With PET-OMAD-S (machine-learned potential), we obtain for Zn9ScLu2 (P-3m1) an E_form of -0.20 eV/atom.
With SevenNet-0 (machine-learned potential), we obtain for GeZnTe2 (R-3m) an E_form of -0.15 eV/atom.
Calculations on NbTiSi4 (Amm2) with PET-MAD-S 1.6 (machine-learned potential) yield an E_form of -0.51 eV/atom.
With PET-OMAD-S (machine-learned potential), we obtain for Mg3Li2As2Se (P4/mmm) an E_form of -0.71 eV/atom.
Calculations on InMg2PO2 (I4/mmm) with MACE-MPA-0 (machine-learned potential) yield an E_form of -1.62 eV/atom.
Calculations on GaCuSeTe (Cm) with TPSS (remark: doubtful: it includes the strain energy of another functional's geometry) yield an E_form of -0.12 eV/atom.
Calculations on TiSiC2 (P3m1) (P3m1 order with 25% unlike pairs) with PET-OMat-S (machine-learned potential) yield an E_form of -0.13 eV/atom.
With r2SCAN, we obtain for Sb2GaP2As (P3m1) (remark: doubtful: it relaxed to a cell whose proportions differ from the given one's by over 8%) an E_form of 0.07 eV/atom.
Calculations on ordered AlSb0.6As0.4 (I-4m2) with PET-OMat-S (machine-learned potential) yield an E_form of -0.25 eV/atom.
With PBEsol, we obtain for AlInLi2Se4 (I-4) an E_form of -0.95 eV/atom.
Calculations on Ga2Pt3Sb2 (C2/m) with r2SCAN (remark: doubtful: it includes the strain energy of another functional's geometry) yield an E_form of -0.54 eV/atom.
Calculations on Pd6FeMn (Fm-3m) with PBE yield an E_form of -0.17 eV/atom.
Calculations on ilmenite AgSbO3 (R-3) with SevenNet-0+D3(BJ) (machine-learned potential) yield an E_form of -1.08 eV/atom.
Calculations on Ru3CoSi8 (Pm-3m) with SevenNet-l3i5 (machine-learned potential) yield an E_form of -0.37 eV/atom.
Calculations on CuAu-type In0.5Ga0.5P with PBEsol yield an E_form of -0.29 eV/atom.
With r2SCAN, we obtain for Zr3Mo2CrN6 (P3m1) (remark: not the ground state; doubtful: it includes the strain energy of another functional's geometry) an E_form of -0.96 eV/atom.
Calculations on Eu3Ag8B6 (Fmmm) with PBE+U yield an E_form of 0.34 eV/atom.
Calculations on Ta4InTe4Se4 (F-43m) with PBEsol yield an E_form of -0.55 eV/atom.
With PBE, we obtain for ordered Ta0.5Nb0.5C (R-3m) (remark: doubtful: it includes the strain energy of another functional's geometry) an E_form of -0.64 eV/atom.
Calculations on ordered MgS0.5Se0.5 (Cm) with MACE-MPA-0 (machine-learned potential) yield an E_form of -1.34 eV/atom.
With rev-vdW-DF2, we obtain for AlPSe3 (R-3) an E_form of -0.34 eV/atom.
With r2SCAN+rVV10, we obtain for Cd2AsBr (R3m) (remark: doubtful: it includes the strain energy of another functional's geometry) an E_form of -0.44 eV/atom.
Calculations on ordered TiSi0.75Ge0.25 (P2/m) with r2SCAN (remark: doubtful: it includes the strain energy of another functional's geometry) yield an E_form of -0.51 eV/atom.
With optB88-vdW, we obtain for SnGe7SSe7 (Pm) (remark: doubtful: it includes the strain energy of another functional's geometry) an E_form of -0.34 eV/atom.